{"compound": "TlIF6", "space_group": "R-3m", "method": "MS2", "onset of strong absorption (10 per μm) [eV]": 3.797, "reflectance at 589 nm [%]": 9.256, "refractive index at 589 nm": 1.875, "extinction coefficient at 589 nm": 0.000, "refractive index at 193 nm": 2.438, "extinction coefficient at 193 nm": 0.403}
{"compound": "2H-WSe2", "method": "HSE", "onset of strong absorption (10 per μm) [eV]": 2.211, "reflectance at 589 nm [%]": 37.95, "refractive index at 589 nm": 4.195, "extinction coefficient at 589 nm": 0.238, "refractive index at 193 nm": 2.455, "extinction coefficient at 193 nm": 2.726, "experiment": "refractive index 4.5 (at 589 nm, only one index listed)"}
{"compound": "cubic CdRbF3", "space_group": "Pm-3m", "method": "r²SCAN+rVV10", "onset of strong absorption (10 per μm) [eV]": 6.068, "reflectance at 589 nm [%]": 4.238, "refractive index at 589 nm": 1.518, "extinction coefficient at 589 nm": 0.000, "refractive index at 193 nm": 1.774, "extinction coefficient at 193 nm": 0.232}
{"compound": "SnLi8GeO8", "space_group": "Amm2", "system": "+4.5% shear strain between [010] and [001]", "method": "GGA-PBEsol", "onset of strong absorption (10 per μm) [eV]": 3.919, "reflectance at 589 nm [%]": 9.565, "refractive index at 589 nm": 1.895, "extinction coefficient at 589 nm": 0.000, "refractive index at 193 nm": 2.138, "extinction coefficient at 193 nm": 0.497}
{"compound": "HfCu2Cs2Te4", "space_group": "C222", "method": "r²SCAN", "onset of strong absorption (10 per μm) [eV]": 2.152, "reflectance at 589 nm [%]": 30.80, "refractive index at 589 nm": 3.449, "extinction coefficient at 589 nm": 0.378, "refractive index at 193 nm": 2.085, "extinction coefficient at 193 nm": 1.473}
{"compound": "YLaK2O4", "space_group": "P2/m", "method": "revTPSS", "onset of strong absorption (10 per μm) [eV]": 4.429, "reflectance at 589 nm [%]": 11.08, "refractive index at 589 nm": 1.998, "extinction coefficient at 589 nm": 0.000, "refractive index at 193 nm": 2.273, "extinction coefficient at 193 nm": 0.961}
{"compound": "PbN3Br", "space_group": "P2_1/m", "method": "LAK", "onset of strong absorption (10 per μm) [eV]": 3.553, "reflectance at 589 nm [%]": 18.30, "refractive index at 589 nm": 2.495, "extinction coefficient at 589 nm": 0.000, "refractive index at 193 nm": 1.670, "extinction coefficient at 193 nm": 1.752}
{"compound": "TiAg3F7", "space_group": "R3m", "method": "r²SCAN", "onset of strong absorption (10 per μm) [eV]": 2.773, "reflectance at 589 nm [%]": 12.09, "refractive index at 589 nm": 2.065, "extinction coefficient at 589 nm": 0.031, "refractive index at 193 nm": 1.883, "extinction coefficient at 193 nm": 0.449}
{"compound": "Al2O3", "space_group": "Pna2_1", "method": "GGA-PBEsol", "onset of strong absorption (10 per μm) [eV]": 6.425, "reflectance at 589 nm [%]": 8.467, "refractive index at 589 nm": 1.821, "extinction coefficient at 589 nm": 0.000, "refractive index at 193 nm": 2.101, "extinction coefficient at 193 nm": 0.152, "experiment": "Al2O3 (sapphire, R-3c): refractive index 1.761 (single crystal, at 775 nm)"}
{"compound": "GaAlAg2GeO6", "space_group": "C2", "method": "HSE", "onset of strong absorption (10 per μm) [eV]": 5.306, "reflectance at 589 nm [%]": 10.24, "refractive index at 589 nm": 1.941, "extinction coefficient at 589 nm": 0.000, "refractive index at 193 nm": 2.303, "extinction coefficient at 193 nm": 1.060}
{"compound": "Ti2ZrHfO8", "space_group": "P-42m", "method": "HSE", "onset of strong absorption (10 per μm) [eV]": 4.192, "reflectance at 589 nm [%]": 15.69, "refractive index at 589 nm": 2.312, "extinction coefficient at 589 nm": 0.000, "refractive index at 193 nm": 2.636, "extinction coefficient at 193 nm": 1.045}
{"compound": "Al4CO4", "space_group": "Cmc2_1", "system": "+6.75% shear strain between [010] and [100]", "method": "DD-RSH-CAM", "onset of strong absorption (10 per μm) [eV]": 7.271, "reflectance at 589 nm [%]": 6.508, "refractive index at 589 nm": 1.685, "extinction coefficient at 589 nm": 0.000, "refractive index at 193 nm": 1.955, "extinction coefficient at 193 nm": 0.002, "experiment": "unstrained Al4CO4 (orthorhombic): refractive index 1.985 (at 589 nm, least principal value)"}